clean (-111)-oriented monoclinic HfO2 surface, N atom (bonded to N) of intact adsorbed N2O, adsorbed at an areal density of 0.76/nm² by r2SCAN ΔSCF on r2SCAN+rVV10 geometries (remark: its lab check passed, but had no case like this; less sure, as electrons probably drifted into a level that the hole pulls down) → N 1s binding energy (referenced to the vacuum level of the adsorbate-free surface, calibrated to one measured line) 407.43 eV
AlN [P63mc, #186], N recoil, wurtzite, PKA bonded to 4 Al, 192-atom supercell at 0 K, recoil direction [0.11 0.08 -0.19 -1], 10° from the direction to a bonded neighbor, impact parameter 0.3 Å with the Al atom 1.9 Å ahead, single trajectory at a PKA energy of 51.4 eV by r2SCAN molecular dynamics → number of surviving Al vacancies 0.00, number of surviving N vacancies 1, final N_int + N_off-site + N_antisite 2, N_repl (same-species replacements) 0.00, final PKA displacement 3.0 angstrom
gaseous Ti(NCO)(OMe)3⁺, doublet, cation of: (isocyanato)trimethoxotitanium by ωB97X-D3(BJ) → Hirshfeld charge on Ti 0.76 e, Hirshfeld charge on the isocyanato ligand -0.16 e, q_min (Hirshfeld, one OMe ligand) 0.01 e, highest sum of Hirshfeld atomic charges within one methoxide ligand 0.38 e, unpaired spin population on titanium from Hirshfeld analysis -0.01, Hirshfeld spin population on the isocyanato ligand 0.00
bilayer-stepped 4H-SiC(000-1) surface covered with adsorbed hydrogen, band of the Si-H stretch of SiH bonded to three C (one mode per cell) at the reacting site before the step SiH2(g) + H* → SiH3* (at a surface Si atom at a step's edge; with very narrow terraces), 2.6 nm² per periodic cell by r2SCAN+rVV10 → harmonic frequency 2132 1/cm, band position with Morse anharmonic correction 2052 1/cm, harmonic band position after H → D exchange 1533 1/cm